DFT results

According to PBEsol + Landauer transport, the Σ53 (720)[001] symmetric tilt grain boundary in fcc Rh (remark: the same calculation in r2SCAN missed its lab check) has a specific resistance (resistance × area) of 0.469 fΩ m², a mean probability of electron backscattering at the interface of 52.4 % and a Landauer conductance divided by cross-sectional area of 1.118 ×10¹⁵ S/m².

At the r2SCAN + Landauer transport level, the Σ33 (441)[1-10] symmetric tilt grain boundary in fcc Al (remark: this method missed its lab check) shows a specific resistance (resistance × area) of 0.337 fΩ m², a mean probability of electron backscattering at the interface of 31.5 % and a Landauer conductance divided by cross-sectional area of 0.9373 ×10¹⁵ S/m².

According to PBEsol + Landauer transport, the Ir-Ir contact between fcc (111) faces with interfacial F at 6.9 at/nm² (listed from the bottom up, close-packed rows parallel, the two leads aligned) (remark: the same calculation in r2SCAN missed its lab check on sharp joins of pure metals; an idealized interface; a lower structure may exist) has a specific resistance (resistance × area) of 0.789 fΩ m², a mean probability of electron backscattering at the interface of 59.9 % and a Landauer conductance divided by cross-sectional area of 0.7596 ×10¹⁵ S/m².

At the r2SCAN + Landauer transport level, the Σ35 (513)[11-2] symmetric tilt grain boundary in CsCl-type NiAl (remark: this method missed its lab check on pure metals' clean boundaries) shows a specific resistance (resistance × area) of 0.744 fΩ m², a mean probability of electron backscattering at the interface of 43.4 % and a Landauer conductance divided by cross-sectional area of 0.5834 ×10¹⁵ S/m².